Calculated properties

When Cd17Ge2Te17 (Pmm2) is calculated with HSE06, the computed E_gap with SO coupling is 0.79 eV. We ran HSE06 on Al8Hf3N12 (No. 157) and found that its computed E_gap with SO coupling is 2.72 eV.